[SevenNet-0 (machine-learned potential)] rhombohedral Al7PAs6 (R3m) (remark: without LO-TO splitting): highest zone-center phonon frequency = 399 cm⁻¹
[PBEsol] Mg2AsI (R3m) (remark: without LO-TO splitting): highest zone-center phonon frequency = 344 cm⁻¹
[r²SCAN+rVV10] WMoO4 (P-6m2) (remark: without LO-TO splitting): highest zone-center phonon frequency = 749 cm⁻¹
[PBEsol] hexagonal HfTaN2 (P-6m2), at 4 GPa (remark: without LO-TO splitting): highest zone-center phonon frequency = 678 cm⁻¹
[SevenNet-l3i5 (machine-learned potential)] AuPtCd2Pb2 (F222) (remark: without LO-TO splitting): highest zone-center phonon frequency = 150 cm⁻¹
[GFN1-xTB (tight binding)] beta-tin Ge (I4_1/amd) (remark: without LO-TO splitting): highest zone-center phonon frequency = 76 cm⁻¹ [expt.: Ge (diamond type, Fd-3m): highest zone-centre phonon = 301 cm⁻¹ (Raman scattering)]
[MACE-MPA-0 (machine-learned potential)] monoclinic CoIr2NiSi4 (Pm) (remark: without LO-TO splitting): highest zone-center phonon frequency = 409 cm⁻¹
[PBEsol] ZnSiN2 (R3m) (remark: without LO-TO splitting): highest zone-center phonon frequency = 999 cm⁻¹